DFT results

DFT-PBEsol gives TiTaW₂ (Pmmm) a density of states within about 0.4 eV of the Fermi level of 1.044 states/eV per atom.

DFT-PBE predicts that HfNbN₂ (P4/mmm) (remark: doubtful) has a density of states within about 0.4 eV of the Fermi level of 0.422 states/eV per atom.

rev-vdW-DF2 predicts that S substituting for N (next to 1 Nb and 5 Ti) in ZrTi3NbN5 (I4mm) (10% S) has a density of states within about 0.4 eV of the Fermi level of 0.429 states/eV per atom.

DFT (LDA) predicts that CaAl2CGe (P3m1) has a density of states within about 0.4 eV of the Fermi level of 0.191 states/eV per atom.

DFT-PBEsol gives a W-on-Ti substitution (site 2 of 2) in ordered Hf₀.₄Ti₀.₆C (R3̄m) (11.1% W) a density of states within about 0.4 eV of the Fermi level of 0.216 states/eV per atom.

vdW-DF2 predicts that a neutral missing Hf atom in Ti₂HfCN₂ (P3m1) (24-atom cell) has a density of states within about 0.4 eV of the Fermi level of 0.275 states/eV per atom.

DFT-r2SCAN predicts that Ta₆SnSb (Pm3̄) (remark: doubtful) has a density of states within about 0.4 eV of the Fermi level of 0.638 states/eV per atom.

DFT-PBE gives a substitutional Nb impurity in face-centered cubic Co (1 in 27) a density of states within about 0.4 eV of the Fermi level of 1.132 states/eV per atom, a spin polarisation near the Fermi level of -67.75 % and a largest spin moment on one atom of 1.841 μB.